Calculated properties

At the PBEsol on HSE06 geometries level, an O vacancy with added H and OH (charge 0; 0.2 Å into the amorphous SiO2 from the Si0.75Ge0.25/SiO2 interface at the channel's upper face; nearest its centre are O at 1.0 Å, H at 1.2 Å and Si at 1.5 Å) in a stack of HfO2/SiO2 on Si0.75Ge0.25(001) strained to Si (remark: atoms' shifts narrowly missed their lab check; one small model of the interface; the alloy is an ordered stand-in) shows an initial-state Si 2p XPS shift produced by the defect at a single atomic site 1.5 Å from its center of -0.48 eV, an initial-state O 1s XPS shift produced by the defect at a single atomic site 1.7 Å from its center of 0.04 eV, an initial-state Si 2p XPS shift produced by the defect at a single atomic site 2.7 Å from its center of 0.11 eV, an initial-state Ge 2p XPS shift produced by the defect at a single atomic site 2.8 Å from its center of -0.06 eV, an initial-state Si 2p XPS shift produced by the defect at a single atomic site 2.9 Å from its center of -0.07 eV and an initial-state Si 2p XPS shift produced by the defect at a single atomic site 3.2 Å from its center of 0.01 eV.
At the PBEsol on HSE06 geometries level, interstitial H (charge -1; 0.1 Å into the Si0.75Ge0.25 from the interface; nearest its centre are H at 0.0 Å, Si at 1.5 Å and O at 2.3 Å) in a stack of Si₀.₇₅Ge₀.₂₅(110)/SiO₂ heterostructure with the Si₀.₇₅Ge₀.₂₅ epitaxially strained to Si (remark: atoms' shifts narrowly missed their lab check; one small model of the interface) shows a defect-induced ΔE_B(Si 2p) (initial state, averaged over 2 atoms 3.7 Å from the defect center, lower of 2 distinct values there) of -0.34 eV, a defect-induced Si 2p XPS binding energy shift in the initial-state approximation for the one atom of the higher-valued of 2 types located 3.7 Å from the center of the defect of -0.20 eV and an initial-state O 1s XPS shift produced by the defect at a single atomic site 3.7 Å from its center of -0.30 eV.
According to PBEsol on HSE06 geometries, an N vacancy (charge -1; 0.8 Å into the Al0.25Ga0.75N from the interface at the N face (000-1) of Al0.25Ga0.75N; nearest its centre are Si at 1.6 Å, Ga at 1.8 Å and Ga at 1.8 Å) in a stack of Si₃N₄/Al₀.₂₅Ga₀.₇₅N system (polar Al₀.₂₅Ga₀.₇₅N orientations) (remark: atoms' shifts narrowly missed their lab check; one small model of the interface) has an initial-state Si 2p XPS shift produced by the defect at a single atomic site 1.6 Å from its center of -0.44 eV, a mean defect-induced chemical shift of the gallium 2p binding energy (initial state, 2 atoms at 1.8 Å from the defect centre) of -0.41 eV, an initial-state Ga 2p XPS shift produced by the defect at a single atomic site 1.9 Å from its center of -0.56 eV, an initial-state ΔBE(N 1s) due to the defect (single atom, lower ΔBE of 2 site types 2.7 Å from defect center) of -0.39 eV, a defect-induced N 1s XPS binding energy shift in the initial-state approximation for the one atom of the higher-valued of 2 types located 2.7 Å from the center of the defect of -0.11 eV and an initial-state N 1s XPS shift produced by the defect at a single atomic site 2.9 Å from its center of -0.22 eV.
According to PBEsol on HSE06 geometries, an O vacancy (charge 0; 0.9 Å into the amorphous SiO2 from the interface; nearest its centre are Si at 1.4 Å, Si at 1.4 Å and O at 2.4 Å) in a stack of SiO₂/Si(110) interface (remark: atoms' shifts narrowly missed their lab check; one small model of the interface) has an initial-state ΔBE(Si 2p) due to the defect (single atom, lower ΔBE of 2 site types 3.3 Å from defect center) of 0.09 eV, a defect-induced Si 2p XPS binding energy shift in the initial-state approximation for the one atom of the higher-valued of 2 types located 3.3 Å from the center of the defect of 0.24 eV, an initial-state O 1s XPS shift produced by the defect at a single atomic site 3.5 Å from its center of 0.02 eV, a mean defect-induced chemical shift of the oxygen 1s binding energy (initial state, 2 atoms at 3.7 Å from the defect centre) of 0.01 eV, a mean defect-induced chemical shift of the oxygen 1s binding energy (initial state, 2 atoms at 3.8 Å from the defect centre) of 0.02 eV and an initial-state O 1s XPS shift produced by the defect at a single atomic site 3.9 Å from its center of 0.02 eV.
At the PBEsol on HSE06 geometries level, a Si vacancy (charge 0; 4.6 Å into the Si from the interface; nearest its centre are Si at 0.6 Å, Si at 2.0 Å and Si at 2.3 Å) in a stack of HfO₂/Si(001) interface (remark: atoms' shifts narrowly missed their lab check; one small model of the interface; atoms move off their sites; the defect has rebonded away from its first site) shows an initial-state Si 2p XPS shift produced by the defect at a single atomic site 0.6 Å from its center of 0.75 eV, an initial-state Si 2p XPS shift produced by the defect at a single atomic site 2.0 Å from its center of 0.26 eV, an initial-state Si 2p XPS shift produced by the defect at a single atomic site 2.3 Å from its center of -0.14 eV, an initial-state Si 2p XPS shift produced by the defect at a single atomic site 2.4 Å from its center of -0.08 eV, an initial-state Si 2p XPS shift produced by the defect at a single atomic site 3.2 Å from its center of 0.55 eV and an initial-state ΔBE(Si 2p) due to the defect (single atom, lower ΔBE of 2 site types 3.5 Å from defect center) of 0.18 eV.
According to PBEsol on HSE06 geometries, an O vacancy (charge +2; 1.5 Å into the amorphous HfO2 from the SiO2/HfO2 interface nearest the channel's upper face; nearest its centre are Hf at 2.1 Å, O at 2.1 Å and Hf at 2.2 Å) in a stack of HfO2/SiO2 on Si(110) (remark: atoms' shifts narrowly missed their lab check; one small model of the interface) has an initial-state Si 2p XPS shift produced by the defect at a single atomic site 3.5 Å from its center of 0.39 eV, an initial-state O 1s XPS shift produced by the defect at a single atomic site 3.6 Å from its center of 0.37 eV, an initial-state Si 2p XPS shift produced by the defect at a single atomic site 3.7 Å from its center of 0.81 eV, an initial-state Hf 4f XPS shift produced by the defect at a single atomic site 3.8 Å from its center of 0.42 eV and an initial-state Hf 4f XPS shift produced by the defect at a single atomic site 3.9 Å from its center of 0.34 eV.
At the PBEsol on HSE06 geometries level, a Ge vacancy (charge 0; 2.1 Å into the Si0.5Ge0.5 from the interface; nearest its centre are Si at 2.0 Å, Si at 2.0 Å and Ge at 2.1 Å) in a stack of fully strained Si₀.₅Ge₀.₅ epilayer on (001)-oriented silicon (remark: atoms' shifts narrowly missed their lab check; one small model of the interface) shows a mean defect-induced chemical shift of the silicon 2p binding energy (initial state, 2 atoms at 2.0 Å from the defect centre) of 0.36 eV, a mean defect-induced chemical shift of the germanium 2p binding energy (initial state, 2 atoms at 2.1 Å from the defect centre) of 0.06 eV, an initial-state Si 2p XPS shift produced by the defect at a single atomic site 3.5 Å from its center of 0.32 eV, an initial-state Ge 2p XPS shift produced by the defect at a single atomic site 3.5 Å from its center of 0.09 eV, an initial-state Si 2p XPS shift produced by the defect at a single atomic site 3.6 Å from its center of 0.26 eV and an initial-state Ge 2p XPS shift produced by the defect at a single atomic site 3.6 Å from its center of 0.10 eV.
According to PBEsol on HSE06 geometries, Si on C's site (charge +1; spin moment 1 μB; 6.9 Å into the 4H-SiC from the interface; nearest its centre are Si at 0.0 Å, Si at 2.2 Å and Si at 2.2 Å) in a stack of SiO2 on 4H-SiC(11-20) (remark: atoms' shifts narrowly missed their lab check; one small model of the interface) has a defect-induced ΔE_B(Si 2p) (initial state, averaged over 2 atoms 2.2 Å from the defect center, lower of 2 distinct values there) of -0.04 eV, a defect-induced Si 2p XPS binding energy shift in the initial-state approximation for the one atom of the higher-valued of 2 types located 2.2 Å from the center of the defect of 0.02 eV, an initial-state Si 2p XPS shift produced by the defect at a single atomic site 2.3 Å from its center of 0.32 eV, an initial-state C 1s binding-energy shift caused by the defect (one atom 3.1 Å from the defect's centre, the 4th highest in value of 4 sorts there) of 0.35 eV, an initial-state defect-induced C 1s BE shift (mean of 2 atoms, 3.1 Å from the defect's centre, 3rd highest of 4 sorts there) of 0.47 eV and a defect-induced ΔE_B(C 1s) (initial state, one atom 3.1 Å from the defect center, 2nd highest of 4 distinct values there) of 0.53 eV.